| crystal | symmetry | case | lab value | theory | remark | result |
|---|---|---|---|---|---|---|
| ordered ZnS₀.₅Se₀.₅ | P3m1 | - | - | WC | - | harmonic average of the effective mass of holes over crystal directions 0.332 m0 |
| NiO | R3̄m | (112̄0) biaxial strain, ε = +1% | unstrained NiO (rocksalt, Fm-3m): hole mass 6 m_e | DFT (PBEsol) | doubtful | harmonic average of the effective mass of holes over crystal directions 0.808 m0 |
| ordered In₀.₅Ga₀.₅S₀.₅Se₀.₅ | P3m1 | (0001) biaxial strain, ε = +3% | - | PBE+D3(BJ) | doubtful: the gap is so narrow that the bands may be inverted | harmonic average of the effective mass of holes over crystal directions 0.119 m0 |
| ordered WS₁.₅Se₀.₅ | - | sheet, isotropic in-plane strain of -2% | - | DFT (PBE) | - | harmonic average of the effective mass of holes over crystal directions 0.461 m0; energy difference ΔE with respect to the unstrained lattice 13.52 meV atom⁻¹; average in-plane stress σ2D (+ tensile, − compressive) -3.634 N/m |
| Sn₃SSe₅ | R3 | (0001) biaxial strain, ε = +1.5% | - | PBE+D3(BJ) | - | harmonic average of the effective mass of holes over crystal directions 0.498 m0; energy difference ΔE with respect to the unstrained lattice 3.820 meV atom⁻¹; mean biaxial stress (tension positive) 1.599 GPa |
| CsRbSnF₆ | P3m1 | - | - | DFT (PBEsol) | doubtful | harmonic average of the effective mass of holes over crystal directions 8.206 m0 |
| In₅AlP₆ | P4̄m2 | under 3 GPa | - | DFT (PBEsol) | - | harmonic average of the effective mass of holes over crystal directions 0.190 m0 |
| ordered In₀.₈Al₀.₂As | R3m | lattice parameters set to In₄AlP₅ values | - | DFT (PBEsol) | - | harmonic average of the effective mass of holes over crystal directions 0.089 m0 |
| Mg2GeSiN4 | Pc | +4.5% shear strain between [100] and [010] | - | GLLB-SC | - | harmonic average of the effective mass of holes over crystal directions 1.980 m0 |
| CaPbHf₂O₆ | Pmm2 | - | - | DFT (PBE) | doubtful | harmonic average of the effective mass of holes over crystal directions 2.139 m0 |
| GaAl3N4 | P-43m | -1.6% biaxial strain in the (001) plane | - | PBE+D3 | - | harmonic average of the effective mass of holes over crystal directions 0.920 m0 |
| Al2PSb | R3m | -3% uniaxial strain along [0001], other dimensions held | - | WC | - | harmonic average of the effective mass of holes over crystal directions 0.226 m0 |